DFT results

Ti3O4 [I4/mmm] by r2SCAN+DMFT at 600 K with no U on the anions, paramagnetic -> lowest DMFT plasmon energy Ep (most conductive polarization or polarization average) 3.24 eV
Cs2Te3 [Cmc21] by strained cells' stresses (r2SCAN+rVV10) -> longitudinal modulus M passed to AMSET 24 GPa
PrAgAl2 [R-3m] by r2SCAN with the coupling to phonons -> Sommerfeld constant from r2SCAN with any spin-orbit coupling correction included 8.61 mJ/(mol K²)
Ba3Nb4O12 [Im-3m], temperature: 300 by Boltzmann equation in PET-OMat, on a structure that the potential relaxed and DFT didn't -> average phonon linewidth-to-frequency ratio at 300 K from the Boltzmann transport equation with a machine-learned interatomic potential 1.95 %, relative coherence contribution to the lattice thermal conductivity at 300 K (BTE, machine-learned potential) 9.19 %, proportion of heat-carrying phonon scattering due to 4-phonon interactions at 300 K (Peierls-Boltzmann equation, machine-learning force field) 6.2 %, phonon mean-free-path at a normalised accumulated thermal conductivity of 0.5 at 300 K (Peierls–Boltzmann equation, ML interatomic potential) 29.1 nm